Task: estimate the HSE06 result for monoclinic Cu<sub>3</sub>TaTeSe<sub>2</sub>S in Cm.
Answer: average volume per atom 24.1 Å³ per atom

Task: estimate the r2SCAN+rVV10 result for a monoclinic WCl<sub>4</sub>(31-2) slab in C2/m.
Answer: surface energy per unit area 0.25 J m⁻²

Q: What does r2SCAN give for Cu2MgSiSe3S in Cm?
A: The bulk modulus K is 70 GPa.

Q: What does r2SCAN give for hexagonal Sc<sub>3</sub>SeS<sub>2</sub> in P6<sub>3</sub>/mmc?
A: The average volume per atom is 18.6 Å³ per atom.

Q: What does r2SCAN give for Sr-åkermanite (Sr2MgSi2O7) in P-421m?
A: The density is 3.68 g/cm^3, the formation energy with respect to competing phases is -18 meV per atom and the crystal binding energy relative to isolated atoms is 6.12 eV atom⁻¹.

Task: estimate the r2SCAN+rVV10 result for orthorhombic Ba<sub>2</sub>CdS<sub>3</sub> in Pnma.
Answer: density 4.80 g/cm^3, formation energy with respect to competing phases -28 meV per atom and crystal binding energy relative to isolated atoms 4.44 eV atom⁻¹

Q: What does r2SCAN+rVV10 give for orthorhombic CaBi<sub>2</sub> in Cmcm?
A: The G-modulus is 21 GPa and the Young's modulus (Y) is 55 GPa.

Task: estimate the r2SCAN+rVV10 result for monoclinic Cs<sub>2</sub>NaVO<sub>4</sub> in P2<sub>1</sub>/m.
Answer: density 4.44 g/cm^3, formation energy with respect to competing phases -37 meV per atom and crystal binding energy relative to isolated atoms 4.81 eV atom⁻¹

Task: estimate the r2SCAN+rVV10 result for monoclinic Ba<sub>4</sub>AsSBr<sub>2</sub> in P2/m.
Answer: average volume per atom 35.7 Å³ per atom

Q: What does phonons at Γ and the response to a field (r2SCAN+rVV10) give for rhombohedral Mg<sub>4</sub>GeSi in R-3m (temperature: 300, bands: hse06, carriers: holes, doping: 19)?
A: The static relative permittivity supplied to AMSET is 19.4 and the effective polar optical phonon energy ħω_po is 38 meV.

Q: What does r2SCAN give for a NaCl-type BaPo(100) slab?
A: The valence band maximum below the vacuum level is 4.38 eV.

Q: What does r2SCAN give for rhombohedral Ni<sub>15</sub>O<sub>16</sub> in R-3m?
A: The absolute reflectance anisotropy between polarizations at 633 nm is 2 points, the imaginary part of the interband dielectric function averaged over 800–2500 nm is 2.9, the volume-normalized absorption cross-section of a small spherical particle in water, averaged over λ = 700–1350 nm is 3.4 μm² per μm³ and the volume-normalized absorption cross-section of a small spherical particle in water, averaged over λ = 400–700 nm is 3.3 μm² per μm³.

Q: What does HSE06 give for scheelite-type RbTcO<sub>4</sub> in I4<sub>1</sub>/a?
A: The calculated minimum direct band gap is 4.93 eV and the calculated E<sub>g</sub> (with SOC) is 4.93 eV.

Task: estimate the r2SCAN result for trigonal CdAs<sub>2</sub>O<sub>6</sub> in P-31m.
Answer: ion-clamped dielectric constant (r²SCAN) 3.78

Q: What does optB86b-vdW give for tetragonal TiW<sub>7</sub> in P4/mmm?
A: The average volume per atom is 15.8 Å³ per atom.

Q: What does r2SCAN give for tetragonal VFeCo<sub>4</sub>Ga<sub>2</sub> in P4/mmm?
A: The average volume per atom is 11.7 Å³ per atom.